Computed values

1. Mg at a Σ3(110) twist GB in bcc Mo, substituting on the most open Mo site, one solute atom per 0.84 nm²: r²SCAN (remark: this method missed its lab check) E_seg relative to a substitutional site in bulk Mo (negative if bound) 0.13 eV
2. Au atom at the Mo/Ta coincidence interface with Mo(110) ∥ bcc Ta(110), one solute atom per 0.63 nm², matched at 9:8 surface cells, rotated by 19.5°, Ta strained by 1.1% and 1.1%: GGA-PBEsol (remark: not checked against measurements; an idealized interface, with no sites tried inside the Ta; an atom of the conductor has entered the other material) ΔE_seg for the most stable segregation site, bulk Mo substitutional reference (negative = attractive) -0.91 eV
3. Hf at the Mo(110)/Ru(0001) coincidence interface, one solute atom per 1.05 nm², matched at 15:16 surface cells, rotated by 24.7°, Ru strained by 3% and 0.9%: RPBE (remark: not checked against measurements; an idealized interface, with no sites tried inside the Ru) ΔE_seg for the most stable segregation site, bulk Mo substitutional reference (negative = attractive) -0.32 eV
4. Ca at the coincidence-site interface joining Mo(001) to TiN(001), substituting on the most open Mo site, one solute atom per 0.79 nm², matched at 8:9 surface cells, rotated by 45°, TiN strained by -0.7% and -0.7%: r²SCAN (remark: not checked against measurements; an idealized interface, with no sites tried inside the TiN) E_seg relative to a substitutional site in bulk Mo (negative if bound) -2.53 eV